First-principles data

InAlB2O6 (space group C2/c); r²SCAN; calculated density: 5.16 g/cm³; cohesive energy: 6.11 eV/atom
As2 Co1 Ta1 (space group P6_3/mmc), (11-23) surface plane, spin-unpolarized; r²SCAN; work function φ: 4.9 eV